Compound, System, Functional, Remark, ⁷¹Ga quadrupolar coupling constant C_Q [MHz]
low-density non-crystalline InGaZnO4 (mass density 4.75 g/cm³), "Ga atom (bonded to 4 O; 3.82 Å from the defect) at an O vacancy (charge 0; the missing O was bonded to 1 In and 2 Ga; nearest metals Ga at 1.5 Å, In at 1.9 Å, Ga at 2.7 Å, Zn at 3.2 Å and Zn at 3.3 Å)", LAK on r2SCAN geometries, "such values missed their lab check; a learned potential made the glass; the sign means little, as η is near 1", 13.9